| Formula | System | Functional | Remark | Result |
|---|---|---|---|---|
| a-HfO2 with a surface OH coverage of 6.7 per nm² | reaction O-[C3H9Si]* + ZrCp(NMe2)3 → O-Zr(C5H5)(NMe2)2* + [C3H9Si]NMe2 (ZrCp(NMe2)3 = (cyclopentadienyl)tris(dimethylamido)zirconium) at a full inhibitor layer of (dimethylamino)trimethylsilane (bound by SiMe3(NMe2) + H* → SiC3H9* + C2H7N; 2.5 per nm²), less one molecule per cell,, 1.19 nm² supercell | HSE06-D3(BJ)//r2SCAN+rVV10 | not checked against measurements; from a constrained structure, not a true saddle; one patch of a glass that a learned potential made | ΔETS (vs. separated reactants) 0.60 eV; surface reaction barrier starting from the adsorbed state 1.91 eV |
| bare W(110) | reaction SiH3(NiPr2) → SiH3* + NiPr2* (SiH3(NiPr2) = (diisopropylamino)silane) at a full inhibitor layer of aniline (bound by aniline → C6H6N* + ½ H2; 2.7 per nm²), 1.48 nm² cell | optB88-vdW//r2SCAN+rVV10 | not checked against measurements; from a constrained structure, not a true saddle; the inhibitors move aside, over an unknown barrier | ΔETS (vs. separated reactants) 1.71 eV; surface reaction barrier starting from the adsorbed state 3.24 eV; inhibitor-induced shift in transition-state energy (inhibited minus uninhibited surface, each at its best site) 4.12 eV |
| clean TiN(100) | reaction Mo(MeCp)(CO)2(NO) → O* + C8H7MoNO2* (Mo(MeCp)(CO)2(NO) = dicarbonyl(methylcyclopentadienyl)(nitrosyl)molybdenum) at a full inhibitor layer of aniline (bound by aniline → C6H6N* + ½ H2; 4.5 per nm²), 1.78 nm² supercell | r2SCAN+rVV10 | not checked against measurements; from a constrained structure, not a true saddle | ΔETS (vs. separated reactants) 2.95 eV; inhibitor-induced shift in transition-state energy (inhibited minus uninhibited surface, each at its best site) 5.46 eV |
| clean ruthenium (0001) surface | reaction HfCp(NMe2)3 → C11H22HfN3* + H* (by C-H scission; HfCp(NMe2)3 = (cyclopentadienyl)tris(dimethylamido)hafnium) at a full inhibitor layer of 1-octanethiol (bound by OctSH → C8H17S* + ½ H2; 5.7 per nm²), less one molecule per cell,, 1.57 nm² supercell | rev-vdW-DF2//r2SCAN+rVV10 | not checked against measurements; from a constrained structure, not a true saddle; the inhibitors move aside, over an unknown barrier; the reference layer relaxed to a lower form | ΔETS (vs. separated reactants) 3.68 eV; surface reaction barrier starting from the adsorbed state 4.21 eV; inhibitor-induced shift in transition-state energy (inhibited minus uninhibited surface, each at its best site) 6.01 eV |
| (0001) facet of wurtzite-type ZnO bearing 5.6 bridging hydroxyl (OH) groups per square nanometer | reaction O-H* + HfCl4 → O-HfCl3* + HCl at a full inhibitor layer of (dimethylamino)trimethylsilane (bound by SiMe3(NMe2) + H* → SiC3H9* + C2H7N; 2.8 per nm²), less one molecule per cell,, 1.44 nm² supercell | ωB97M-V//r2SCAN+rVV10 | not checked against measurements; from a constrained structure, not a true saddle; the polar slab has an unscreened field; the products lie above the transition state | ΔETS (vs. separated reactants) -2.75 eV; inhibitor-induced shift in transition-state energy (inhibited minus uninhibited surface, each at its best site) 0.15 eV |
| amorphous Si3N4 with 4.3 NH2 and 4.3 NH per nm² | reaction Ru(tmm)(CO)3 → Ru(tmm)(CO)2* + CO (Ru(tmm)(CO)3 = tricarbonyl(trimethylenemethane)ruthenium) at a full inhibitor layer of pinacolborane (bound by HBpin + H* → BC6H12O2* + H2; 1.7 per nm²), less one molecule per cell,, 1.16 nm² cell | optB88-vdW//r2SCAN+rVV10 | not checked against measurements; an unconfirmed saddle; its edge-sharing tetrahedra may be unusually reactive; one patch of a glass that a learned potential made; the slab has a lower form | ΔETS (vs. separated reactants) 0.60 eV; surface reaction barrier starting from the adsorbed state 1.57 eV; inhibitor-induced shift in transition-state energy (inhibited minus uninhibited surface, each at its best site) -0.11 eV |
| disordered RuO2 layer on Ru(0001), with 3.8 OH per nm² (a model of ruthenium's native oxide) | reaction O-H* + Ru(EtCp)2 → O-Ru(EtCp)* + EtCpH (Ru(EtCp)2 = bis(ethylcyclopentadienyl)ruthenium) at a full inhibitor layer of acetic acid (bound by AcOH + OH* → C2H3O2* + H2O; 3.8 per nm²), less one molecule per cell,, 1.57 nm² cell | r2SCAN+rVV10 | not checked against measurements; one patch of a glass that a learned potential made; the reference layer relaxed to a lower form | ΔETS (vs. separated reactants) 1.13 eV; surface reaction barrier starting from the adsorbed state 2.13 eV; inhibitor-induced shift in transition-state energy (inhibited minus uninhibited surface, each at its best site) 0.85 eV; ΔEr for forming the adsorbed products from the non-interacting reactants 0.15 eV; energy of the separated products relative to the separated reactants 1.16 eV |
| a-Al2O3 with a surface OH coverage of 7.2 per nm² | reaction acetone → acetone* (bound by its C and its O, with one of the surface's OH pulled off it and onto the C in the product's settled form), 1.11 nm² supercell | r2SCAN+rVV10 | this method missed its lab check on barriers; a lower path may exist; one patch of a glass that a learned potential made; the slab has a lower form | ΔETS (vs. separated reactants) -0.09 eV |
| clean copper (111) surface | reaction Hf(NMe2)4 → C8H23HfN4* + H* (by C-H scission; Hf(NMe2)4 = tetrakis(dimethylamido)hafnium) at a full inhibitor layer of 1,3-diisopropylimidazol-2-ylidene (bound by IiPr → IiPr*; 1.3 per nm²), less one molecule per cell,, 1.48 nm² supercell | r2SCAN+rVV10 | not checked against measurements; an unconfirmed saddle | ΔETS (vs. separated reactants) -0.80 eV; surface reaction barrier starting from the adsorbed state 0.85 eV |
| a-SiO2 with a surface OH coverage of 4.1 per nm² | reaction O-[C10H23Si]* + MoO2Cl2 → O-MoOCl2(O[C10H23Si])* at a full inhibitor layer of (dimethylamino)dimethyl(octyl)silane (bound by SiMe2(nOct)(NMe2) + H* → SiC10H23* + C2H7N; 2.8 per nm²), 1.45 nm² supercell | rev-vdW-DF2//r2SCAN+rVV10 | not checked against measurements; an unconfirmed saddle; one patch of a glass that a learned potential made; the slab has a lower form | ΔETS (vs. separated reactants) 1.54 eV; surface reaction barrier starting from the adsorbed state 2.12 eV |
| Mo(110) + (2×1)-O(3-fold hollow) at θ = 1/2 | reaction [C6H6N]* + MoO2Cl2 → Cl* + [C6H6N]MoO2Cl at a full inhibitor layer of aniline (bound by aniline → C6H6N* + ½ H2; 3.9 per nm²), less one molecule per cell,, 1.82 nm² supercell | r2SCAN+rVV10 | not checked against measurements; a lower path may exist; the top may be a constrained point on the way into the layer | ΔETS (vs. separated reactants) -0.32 eV |
| amorphous WO3 with 4.1 OH per nm² (a model of tungsten's native oxide) | reaction [C4H9O3P]H* + HfCl4 → [C4H9O3P]HfCl3* + HCl at a full inhibitor layer of butylphosphonic acid (bound by BuPO3H2 + OH* → PC4H10O3* + H2O; 1.4 per nm²), 1.46 nm² cell | rev-vdW-DF2//r2SCAN+rVV10 | not checked against measurements; an unconfirmed saddle; one patch of a glass that a learned potential made | ΔETS (vs. separated reactants) -0.51 eV; surface reaction barrier starting from the adsorbed state 0.45 eV |